DFT results

beta-Ga2O3 in C2/m, N on O's site next to a vacancy of Ga, charge +3, at a 4-fold site of Ga and a 3-fold site of O, C1 but nearly Cs symmetry by r2SCAN (remark: the defect's name may not fit its relaxed structure) → mean separation of the defect's nitrogen atom from 3 neighbouring oxygen atoms 1.339 Å, total spin magnetic moment 1 μB